First-principles data

r²SCAN+D3(BJ) predicts that La2YF3At6 (space group Cm) has a directionally averaged hole effective mass (harmonic mean) of 0.528 m_0, a Γ-point frequency of the computational cell's topmost phonon branch of 267.6 1/cm and an excess enthalpy over a mechanical mixture of R3m LaFAt2 and R3m YFAt2 of 4.087 meV atom⁻¹.
HSE06 gives Ge1 O8 Zr3 (space group P-43m) (remark: doubtful) a directionally averaged hole effective mass (harmonic mean) of 2.796 m_0.
r²SCAN+rVV10 predicts that AlSiSe (space group R-3m) has a directionally averaged hole effective mass (harmonic mean) of 0.407 m_0.
r²SCAN+SOC predicts that Hg1 Pb3 Se3 Te1 (space group R3m) has a directionally averaged hole effective mass (harmonic mean) of 0.597 m_0.